Simulation summary

The (201) surface of Ti3Rh5 [Pbam] was studied in r2SCAN, where its adsorption energy of intact H2O (r²SCAN) equals -1.01 eV.